Co at the Σ5 (001) twist grain boundary in fcc Cu, 1 solute atom per 0.64 nm² | r2SCAN (remark: only its sign was checked against measurements) | free-surface minus interface segregation energy per solute atom (Rice-Wang, negative = embrittling), with the most stable site on either fracture surface: 0.09 eV | ΔW_sep (solute at its lowest-energy fracture-surface site): 0.02 J/m2
N on O's site in amorphous InGaZnO4 of low density (5.24 g/cm³), mean over 5 sites with 2 Ga + 1 Zn around the replaced O | HSE06 (remark: a learned potential made the glass; not checked against measurements, and a related check on crystals missed) | energy of reaction of ½N2 with the oxygen vacancy of charge 0 to give a filled site of charge -1 (Fermi level at the bottom of the conduction band, negative if energetically favourable): 0.34 eV
O interstitial in an amorphous In-Zn mixed oxide (In:Zn = 1:3 by moles of metal), charge 0, as a peroxide ion, with O bonded to Zn at 2.12 Å, In at 2.16 Å, and O bonded to Zn at 1.99 Å, Zn at 2.04 Å, Zn at 2.13 Å | r2SCAN (remark: a learned potential made the glass) | bond distance R_O–O: 1.502 Å | highest local vibrational mode frequency of the defect (harmonic, frozen host): 822 cm-1 | average Bader charge of those O atoms: -0.71 e
zinc-blende AsGa, Mn_{Ga}, -1 charge state with 5 unpaired e⁻ | PBEsol | diagonal element of the isotropic on-site force-constant matrix of Mn: 8.3 eV/Å²
gas-phase electron-impact dissociative ionization e + NCl3 → NCl2⁺ + Cl + 2e | B2GP-PLYP-D3(BJ)//ωB97X-D3(BJ) (remark: not checked against measurements) | thermochemical threshold at 0 K: 11.38 eV
amorphous InGaZnO_x (In/Ga/Zn molar ratio 5/1/3), Zn atom (bonded to 4 O; 3.56 Å from the defect) at interstitial H (charge -1; as H on metal; nearest metals In at 1.8 Å, Zn at 1.9 Å, In at 2.7 Å, Zn at 2.8 Å and Zn at 3.6 Å) | LAK on r²SCAN geometries (remark: such values missed their lab check; a learned potential made the glass; usually not the lowest form at this charge) | ⁶⁷Zn quadrupole coupling constant (C_Q): -20.7 MHz
carbon-doped HfO2 in the polar Pca2_1 phase, C on 3.12% of cation sites, stress-free cell, one SQS of composition Hf31CO64, uniform +P to -P reversal, polar ↔ spacer layers | r²SCAN+rVV10 (remark: not checked against measurements) | polarization switching barrier: 105.9 meV per formula unit | ΔE(reversed − initial), same dopant site occupancy: 62.5 meV per formula unit | P_s along c (ΔP/2): 47.9 μC/cm2
rutile (O2Ti), F_{O}, charge 0, spin 1/2, about Cs symmetry, nucleus: O with 3 Ti at 1.88 to 2.02 Å, 2.02 Å from the atom with the most spin | r²SCAN on HSE06 geometries (remark: the sign means little, as η is near 1) | ¹⁷O C_Q: 1.18 MHz
amorphous InGaZnO_x (In/Ga/Zn molar ratio 3/1/2), O atom (bonded to 1 Ga and 3 Zn; 2.80 Å from the defect) at interstitial H (charge -1; as H on metal; nearest metals Zn at 1.7 Å, In at 2.0 Å, Ga at 2.9 Å, Zn at 2.9 Å and Zn at 3.2 Å) | HSE06 on r²SCAN geometries (remark: such values missed their lab check; a learned potential made the glass; usually not the lowest form at this charge) | ¹⁷O quadrupolar coupling constant C_Q: -2.68 MHz
ferroelectric orthorhombic HfO2, V_{Hf}, total magnetic moment 1 μB for q = -3 and 0 μB for q = -4, metastable configuration at q = -4 | r2SCAN (remark: one charge is never the lowest (negative U); this method missed its lab check) | (-3/-4) thermodynamic transition level above the valence band edge: 1.15 eV | (-3/-4) thermodynamic transition level below the conduction band edge: 3.78 eV
H⁻ production by DEA to gas-phase BH(CO) with B(CO) as the neutral fragment | CCSD(T)//ωB97X-D3(BJ) (remark: not checked against measurements) | thermochemical threshold at 0 K: 3.63 eV
amorphous InGaZnO_x (In/Ga/Zn molar ratio 2/1/2), Ga atom (bonded to 4 O; 3.39 Å from the defect) at an O vacancy (charge +2; the missing O was bonded to 1 In, 1 Ga and 1 Zn; nearest metals Zn at 2.3 Å, Ga at 2.7 Å, In at 3.0 Å, In at 3.1 Å and Ga at 3.4 Å) | HSE06 on r²SCAN geometries (remark: such values missed their lab check; a learned potential made the glass) | ⁷¹Ga QCC (C_Q): 19.3 MHz
amorphous SiO2 surface with OH at an areal density of 4.1 nm⁻², surface O atom (bonded to Si, and to Si of the adsorbate; 0.4 Å below the adsorbate-free surface's top heavy atom) beside the adsorbed product of the step O-H* + Si(nPr)Cl3 → O-Si(nPr)Cl2* + HCl, θ = 0.69 nm⁻² | r²SCAN ΔSCF on r²SCAN+rVV10 geometries (remark: its lab check passed, but had no case like this; one small patch, and a learned potential made the glass; the surface is metastable, as it has a lower form; the product may have lower forms) | O 1s binding energy (referenced to the vacuum level of the adsorbate-free surface, calibrated to one measured line): 538.21 eV | oxygen 1s core-electron binding energy shift (ΔCEBE) from the same level in the substrate: 0.01 eV | initial-state contribution to the O 1s core-level shift relative to the substrate peak: 0.04 eV | final-state (screening) contribution to the O 1s binding energy shift from the substrate line: -0.03 eV
θ-Al2O3, V_{Al}, lowest-energy structure taken separately for each charge | r2SCAN (remark: the supercell may bias an open shell's anisotropy; not checked against measurements) | lowest of the three principal elastic dipole components, charge -1, Fermi level pinned to the VBM (positive = lattice dilation): -13.1 eV | elastic dipole P_mid (intermediate eigenvalue, positive for outward expansion of the crystal), charge -1, E_F = VBM: -4.5 eV | maximum eigenvalue of the elastic dipole tensor P_ij for q = -1 and E_F = E_VBM (positive = expansive): 7.0 eV
otherwise H-terminated Si(110), reaction Si3H8(g) → SiH(SiH3)2* + H* (dissociative adsorption) at two bonded surface atoms (bare Si and bare Si), 1.25 nm² surface cell | transition-state theory on HSE06-D3(BJ)//r²SCAN+rVV10 (remark: r2SCAN+rVV10 missed its lab check on barriers) | lg(k/s⁻¹), adsorbed state → TS, at 800 °C: 11.0 | lg(k/s⁻¹), adsorbed state → TS, at 1000 °C: 11.2
AlAu (No. 11) | r²SCAN + Boltzmann transport (remark: this method missed its lab check) | phonon-limited electrical resistivity along the a axis at 373 K, ρ_xx: 23.2 μΩ cm | ρ_yy at 373 K (phonon-limited, along b): 18.8 μΩ cm | phonon-limited ρ_zz at T = 373 K: 10.3 μΩ cm | off-diagonal xz component of the phonon-limited resistivity tensor at 373 K: 1.03 μΩ cm | direction-averaged phonon-limited resistivity at 373 K: 15.5 μΩ cm
gas-phase dissociation Sr(C5Me5) → Sr + C5Me5 | ωB97M-V//ωB97X-D3(BJ) (remark: not checked against measurements) | bond dissociation energy at 0 K: 2.45 eV
CoSi (No. 198), unsupported (100) film with a thickness of 0.66 nm, made, 12 atomic layers, Co/Si termination on both surfaces, each cut 0.87 Å above the next Co/Si layer, ordered F adlayer on the top surface at 5.2 atoms/nm², T = 300 K, transport along the lower-conductance in-plane <100> direction | PBEsol on rescaled r²SCAN geometries (remark: not checked against measurements; functionals differ widely on its moments) | ballistic electrical conductance per unit transverse length: 2.20 G₀/nm | ballistic conductance per unit cross-sectional area: 0.259 ×10¹⁵ S/m² | ballistic conductance per unit area normalised by its bulk value: 3.43 | ratio of electrical conductivity to that of the bulk for a common constant relaxation time: 2.88 | percentage of ballistic conductance carried by majority-spin electrons: 70 % | ballistic conductance normalized to the clean-film value in the same crystallographic direction: 0.641
K–Sr pair (neutral atoms, isolated), lowest state found, referenced to the free atoms | scalar-relativistic r²SCAN (remark: not checked against measurements) | potential energy of interaction with the atoms 0.25 Å apart: 7882.1 eV | potential energy of interaction with the atoms 0.3 Å apart: 5167.3 eV | potential energy of interaction with the atoms 0.35 Å apart: 3597.2 eV | potential energy of interaction with the atoms 0.4 Å apart: 2562.6 eV | potential energy of interaction with the atoms 0.45 Å apart: 1816.7 eV | potential energy of interaction with the atoms 0.5 Å apart: 1325.2 eV
gaseous ZrCl4(C2H4), name: tetrachloro(ethylene)zirconium | PBE0-D3(BJ)//ωB97X-D3(BJ) (remark: not checked against measurements; DFT may falsely share the charge between the ion's pieces) | adiabatic ionization potential (cation consists of loosely bound fragments): 9.56 eV
AlIr (No. 221), 1/2[1-11](110) slip | PBEsol on r²SCAN geometries (remark: not checked against measurements) | γ-surface energy at the full slip vector, atoms relaxed only perpendicular to the slip plane: 1364 mJ/m²
the L12 Al3Sc(111) / 8.1 N atoms per nm² / L12 Al3Sc(111) junction, listed from the bottom up, close-packed rows parallel, the two leads aligned | PBEsol (remark: the same calculation in r2SCAN missed its lab check; an idealized interface; the parted faces rebuild; a lower structure may exist) | minimum work of separation: 2.76 J/m2
cleavage by aqueous H3PO4 of the Zr–N bond in a Zr(OH)3-NHZr(OH)3 cluster modeling the oxidized surface of zirconium nitride, 3 additional explicit waters, etchant concentration 1 mol/L, via initial coordination of the entering group to the metal | ωB97M-V/SMD//B3LYP-D4 (remark: this method missed its lab check; no saddle was found, so a constrained structure stands in for it; includes the metal's uptake of water; the metal may hold too few waters; forms with a further bridge, which can be much lower, were left out) | electronic energy of the second saddle point (Zr-N breaking) relative to the separated-reactant asymptote: -204.8 kJ mol⁻¹
cleavage by aqueous HF of the Ge–N bond in a Ge(OH)3-NH2 cluster modeling the oxidized surface of germanium nitride, explicit solvation by 3 further H2O, 1 mol dm⁻³ etchant, by an associative mechanism | ωB97M-V/SMD//B3LYP-D4 (remark: this method missed its lab check) | ΔG of the reactant complex vs. separated reactants (25 °C): 2.8 kJ mol⁻¹ | Gibbs free energy of the first transition state (Ge-F bond formation) relative to the separated reactants at 25 °C: 13.5 kJ mol⁻¹ | ΔG(separated reactants → intermediate adduct) at 25 °C: -42.0 kJ mol⁻¹ | product-complex free energy at 25 °C, referenced to the free reactants: -45.3 kJ mol⁻¹
gaseous Al2(dmae)2(Me)4 in the saturated vapor over solid Al2(dmae)2(Me)4, molecular crystal, space group Pccn, 4 formula units per primitive cell, hypothetical packing copied from the In analogue | rev-vdW-DF2 (remark: this method missed its lab check on differences between like compounds; melting and decomposition are ignored; this method overstates metal-organics' vapor pressures, on average over tenfold; this functional's sublimation energies depend on the pseudopotentials) | mole fraction x at the 1 Torr vapor-pressure temperature: 0.99
amorphous Ga-Zn-O with Ga:Zn = 5:1, Ga atom (bonded to 4 O at 1.82 to 1.91 Å), quenched structure 2, no defects | HSE06 on r²SCAN geometries (remark: such values missed their lab check; a learned potential made the glass) | ⁷¹Ga QCC (C_Q): -19.1 MHz
polar Pca2₁ phase of ZrO2 with 3.12 cat.% Mg and 3.12 cat.% Mo, no applied stress, random alloy modelled by one Zr30MgMoO64 SQS, single-domain, axis convention: 1 the longest axis, 3 parallel to P on the fluorite-referenced branch | HSE06 (remark: not checked against measurements) | elastic stiffness C44: 80 GPa | elastic stiffness C55: 61 GPa | elastic stiffness C66: 101 GPa
oxidation of the Si–Ge linkage in the SiGe model compound SiH2(GeH3)–GeH3 with AcOOH in H2O, extra explicit H2O: 3, etchant: 1 mol/L, mechanism: one-step oxidation | ωB97M-V/SMD//B3LYP-D4 (remark: this method missed its lab check; ωB97M-V's barriers for Ge and SiGe are far above those from measured etch rates) | gas-phase electronic energy term in the Gibbs free energy barrier ΔG‡ at 25 °C: 91.5 kJ mol⁻¹ | solvation part of ΔG_act (continuum model, T = 25 °C): -26.7 kJ mol⁻¹ | ZPE contribution to ΔG‡ at 25 °C: 0.3 kJ mol⁻¹ | thermal enthalpy correction to ΔG‡ (excluding ZPE) at 25 °C: 0.4 kJ mol⁻¹ | −TΔS contribution to ΔG‡ at 25 °C: 52.9 kJ mol⁻¹
h-BN (No. 194), V_{N}–H_{i} complex, lattice parameters fixed at measured values, defect charge -1, total spin 1/2, approximate point group Cs | HSE06 | summed spin population Σρ(B): 0.86 electrons | summed spin population Σρ(H): 0.04 electrons | summed spin population Σρ(N): 0.10 electrons
antipolar orthorhombic Pbca ZrO2 with an indium cation fraction of 12.5% and a compensating oxygen-vacancy concentration of 3.12% of O sites, cell and ions relaxed to zero stress, single Zr28In4O62 SQS cell | HSE06 on r²SCAN+rVV10 geometries (remark: not checked against measurements) | energy above the polar orthorhombic phase (Pca2_1): -2.3 meV per formula unit
3C-CSi, Ca_{i}, at the energy minimum of the migration path | HSE06 (remark: a rival form or path lies close; not checked against measurements) | relaxation volume (charge state +2, electron reservoir at the VBM): 20.7 Å³ | relaxation volume for q = +2, E_F at the CBM: 19.9 Å³
one Cu atom on a free-standing trigonal-prismatic (1H) MoTe2 monolayer missing one Te atom from its upper face | RPBE on r²SCAN+rVV10 geometries (remark: the same calculation in r2SCAN+rVV10 missed its lab check) | −ΔE_ads at the most stable site, relative to the free atom: 2.68 eV | energy relative to an adatom on the pristine sheet at its deepest site: -1.92 eV